{"compound": "KSrRhH6", "space_group": "F-43m", "system": "(110) surface, 8.1 Å film", "method": "DFT (LDA)", "E_vac − E_CBM [eV]": 2.23}
{"compound": "Ti3Nb2Ge3", "space_group": "P63/mcm", "method": "DFT-HSE06", "electronic density of states near the Fermi level (within about 0.4 eV) [states/eV per atom]": 0.508}